First-principles data

Ba2Rh3O8 (C2/m) / r2SCAN meta-GGA / formation energy: -1.61 eV atom⁻¹
YScP2 (P4/mmm) / r2SCAN meta-GGA / formation energy: -1.73 eV atom⁻¹
IrIn3F (Cmmm) / r2SCAN+rVV10 / formation energy: -0.82 eV atom⁻¹
Tl4LaNp3O12 (Im-3m) / r2SCAN meta-GGA / formation energy: -2.54 eV atom⁻¹